We ran HSE on BeZn3Se4 (Pm) (+2.4% biaxial strain in the (010) plane) and found that its calculated smallest direct gap is 2.575 eV.

When Sr2Si3GeO10 (P-1, no. 2) (in the unit cell of Ca2Si3GeO10) is calculated with HSE, the calculated smallest direct gap is 6.653 eV.

We ran HISS on Zn3Mg2S4Te (R3m, no. 160) and found that its calculated smallest direct gap is 1.510 eV.

Experiment gives unstrained CdSe (wurtzite, P63mc) a band gap of 1.73 eV. We ran r2SCAN0 on wurtzite cadmium selenide (P6_3mc, no. 186) ((10-10) in-plane biaxial strain of +1%) and found that its calculated smallest direct gap is 2.408 eV.

When Al2In2P3As (R3m, no. 160) (under uniaxial strain of +1% in the [0001] direction) is calculated with HSE, the calculated smallest direct gap is 1.673 eV.

We ran DD-r2SCANH on TlPF6 (thallium hexafluorophosphate) (R-3m, no. 166) ((0001) in-plane biaxial strain of +1.6%) and found that its calculated smallest direct gap is 9.902 eV.

We ran GW (G0W0 from HSE06) on the strontium calcium gold antimonide SrCaAuSb (F-43m, no. 216) (under uniaxial strain of +0.75% in the [100] direction) and found that its calculated smallest direct gap is 0.734 eV.

We ran r²SCAN on Sc3InN4 (I4/mmm) (at 3 GPa) and found that its calculated smallest direct gap is 1.094 eV.

As measured, unstrained ZnO (wurtzite, P63mc) has a band gap of 3.37 eV (bulk). We ran QSGW on B1 zinc oxide (under uniaxial strain of +1.5% in the [001] direction) and found that its calculated smallest direct gap is 4.747 eV.

When the cadmium mercury magnesium sulfide CdHg2MgS4 (Cm, no. 8) is calculated with r²SCAN, the calculated smallest direct gap is 1.039 eV.

When CsBrF2 (Pnnm, no. 58) ((010) in-plane biaxial strain of +1%) is calculated with evGW0@r2SCAN, the calculated smallest direct gap is 8.279 eV.

When ZnCaAsI (R-3m, no. 166) is calculated with r2SCAN0, the calculated smallest direct gap is 2.413 eV.